First-principles data

C on O's site with added H near the interface of amorphous Al2O3 on bixbyite In2O3(001), 2.5 Å into the bixbyite In2O3 from interface 1
functional: TASK
remark: one site in one model; a metastable level in HSE06; includes a wider rearrangement of the stack; the same calculation in HSE06 missed its lab check
transition level above valence band of bixbyite In2O3 (+2/+1): 1.56 eV
transition level above valence band of bixbyite In2O3 (+1/0): 1.82 eV